Simulation summary

Ti3AlB4 [Pmmm], neutral B-on-Al antisite, 32-atom cell, from the pure elements
functional: r²SCAN
E_f: 1.88 eV

Zr2InAl [P4/mmm], neutral Al vacancy, 32-atom cell, from the pure elements
functional: HSE06
remark: doubtful: it includes the strain energy of another functional's geometry
E_f: 3.18 eV

BCo₂GeY [I4mm, No. 107], (100)-oriented surface, 5.6 Å thin film
functional: r2SCAN+rVV10
surface energy σ: 2.46 J m-2

Cu₁₀MgSr [Pmmm, No. 47], neutral vacant Cu site (site 3 of 5), 24-atom cell, chemical potentials of the pure elements
functional: r2SCAN+SOC
remark: doubtful: it includes the strain energy of another functional's geometry
E_f: 0.94 eV

Ba2FeNbO6 [Fm-3m]
functional: SCAN
remark: not the ground state
maximum atom-resolved spin moment: 4.094 μB

ordered Na₀.₅Li₀.₅BeP [P3̄m1, No. 164]
functional: HSE12
computed max. energy gap near EF: 2.494 eV
computed highest occupied to lowest unoccupied eigenvalue gap: 2.494 eV

ordered GaP₀.₅Sb₀.₅ [I4̄2d, No. 122], (110)-oriented surface, 8.2 Å thin film
functional: PBEsol+D3(BJ)
electron affinity χ: 3.93 eV

AsGa₂InN₂ [Imm2, No. 44], neutral vacant Ga site (next to 4 N), 30-atom cell, chemical potentials of the pure elements
functional: PET-OMat-S (machine-learned potential)
E_f: 2.03 eV

ordered Sr₀.₅Ca₂.₅Ga₂P₄ [C2, No. 5]
functional: HSE06
average distance between Sr and its 6 nearest neighbours: 3.012 angstrom
average distance between Ca and its 6 nearest neighbours: 3.035 angstrom

AlCr₄ [I4/m, No. 87], (110)-oriented surface, 18.1 Å thin film
functional: HSE06
electronic density of states near the Fermi level (within about 0.2 eV): 0.380 states/eV per atom

FeNiPt₂, film, in (100) orientation,, ~9 Å thick
functional: HLE17
electronic density of states near the Fermi level (within about 0.2 eV): 0.820 states/eV per atom
degree of spin polarisation around EF: -68.88 %
maximum atom-resolved spin moment: 3.271 μB

Ag₄Cu₅, film, in (001) orientation,, ≈12-Å-thick layer, film plane {531} in the underlying cubic frame, outermost Ag exchanged for Rh
functional: HSE06
E_vac − EF: 4.43 eV

Al₂LaSi₂ [P3̄m1, No. 164], neutral Al antisite on the Si site, 45-atom supercell
functional: r²SCAN
average outward displacement of the defect's nearest neighbors: 0.029 angstrom
largest atomic shift in the host crystal: 0.036 angstrom

CaO₂ [Immm, No. 71], (001)-oriented surface, 11.4 Å thin film
functional: LDA
remark: doubtful: it includes the strain energy of another functional's geometry
surface energy σ: 0.90 J m-2

La₅Pd₅Zn₂ [C2/m, No. 12]
functional: HSE06
electronic density of states near the Fermi level (within about 0.4 eV): 0.519 states/eV per atom

Al₈GeIr₂ [C2/m, No. 12], Sn dopant on an Al site (15-fold site), x_Sn = 12.5%
functional: GGA-PBEsol
electronic density of states near the Fermi level (within about 0.4 eV): 0.218 states/eV per atom

Mo₃Se₇TaTe [Cm, No. 8]
functional: HSE06
electronic density of states near the Fermi level (within about 0.4 eV): 0.268 states/eV per atom

HgGeSb2 [I-42d], (110) surface, 9.0 Å film
functional: GGA-PBEsol
electronic density of states near the Fermi level (within about 0.2 eV): 0.105 states/eV per atom

CuF₆NiSr [C2, No. 5]
functional: GGA-PBEsol
bulk modulus K: 69 GPa

BiS₁₈Sb₃Si₆ [P3, No. 143]
functional: r²SCAN
harmonic mean of the directional hole effective masses: 1.685 m₀

Ag₃AsO₄ [P4̄3n, No. 218], Hg dopant on an Ag site, x_Hg = 8.33%
functional: GGA-PBEsol
electronic density of states near the Fermi level (within about 0.4 eV): 0.070 states/eV per atom

CoH₆K₂Mg [P3̄m1, No. 164], (112̄0)-oriented surface, 8.6 Å thin film
functional: HSE06
E_vac − EF: 2.55 eV

geikielite (MgO₃Ti), Cu dopant on a Ti site, 1/14 substitution
functional: AM05
remark: doubtful: it includes the strain energy of another functional's geometry
substitution energy: 10.24 eV

Au₂La₂Ni [C2/m, No. 12], (010)-oriented surface, 6.0 Å thin film
functional: r2SCAN+rVV10
remark: doubtful: it includes the strain energy of another functional's geometry
surface energy σ: 1.31 J m-2

LaRhScSi₂ [I4̄m2, No. 119]
functional: r2SCAN+SOC
atomic volume: 19.6 Å^3/atom

MgN₂Zn₂ [P3̄m1, No. 164], (101̄1)-oriented surface, 5.1 Å thin film
functional: HSEsol
electron affinity χ: 3.10 eV

As₃Sr [C2/m, No. 12], P dopant on an As site (3-fold site), 1/48 substitution
functional: rMS-RPBEl
electronic density of states near the Fermi level (within about 0.4 eV): 0.100 states/eV per atom

Ca2Pt3AgGe4 [P-4m2], neutral Pt vacancy (5-fold site), 30-atom cell
functional: r2SCAN+D3(BJ)
electronic density of states near the Fermi level (within about 0.4 eV): 0.421 states/eV per atom

AgO [C2/c]
functional: GGA-PBEsol
remark: doubtful: it relaxed to a cell whose proportions differ from the given one's by over 8%
electronic density of states near the Fermi level (within about 0.4 eV): 0.264 states/eV per atom

rhombohedral Al₄C₃, S dopant on a C site (6-fold site), 1/21 substitution
functional: PET-MAD-S 1.6 (machine-learned potential)
substitution energy: -0.28 eV

B2 RuAl [Pm-3m], W substituting for Al, 1 in 16
functional: optB88-vdW
electronic density of states near the Fermi level (within about 0.4 eV): 0.692 states/eV per atom

ScSe2 [C2/m]
functional: HSE06
atomic volume: 24.5 Å^3/atom